DFT results

* surface reaction MoF5_ads → MoF4_ads + F_ads on Mo(110) with 10.7 × 10¹⁴ cm⁻² of preadsorbed Si, 1.12 nm² cell: harmonic transition-state theory on rev-vdW-DF2 (remark: this method missed its lab check on clean surfaces' barriers; may be too fast, as any rise to the separated fragments isn't counted) log10 of the reactive sticking coefficient at 300 °C 0.0